First-principles data

Y3TaO7 in Cmcm / DFT (PBE) (remark: doubtful: it includes the strain energy of another functional's geometry) / ΔEf: -3.41 eV/atom
orthorhombic Ga4Pt in #69 / revTPSS / ΔEf: -0.28 eV/atom
tetragonal ordered SnPbSe1.5Te0.5 in #123 / SevenNet-0 (machine-learned potential) / ΔEf: -0.45 eV/atom
InGaAlP3 in Cc / PET-OMAD-S+D3(BJ) (machine-learned potential) / ΔEf: -0.34 eV/atom
tetragonal Sn2PbBaO6 in #123 / DFT (PBE) / ΔEf: -1.71 eV/atom
YLuO3 in P-3m1 / RPBE (remark: doubtful: it includes the strain energy of another functional's geometry) / ΔEf: -3.36 eV/atom
trigonal NbMo2CN2 in #156 / optB88-vdW (remark: doubtful: it includes the strain energy of another functional's geometry) / ΔEf: -0.65 eV/atom
tetragonal silver aluminate (AgAlO2) in #123 / r2SCAN meta-GGA (remark: doubtful: it includes the strain energy of another functional's geometry) / ΔEf: -1.53 eV/atom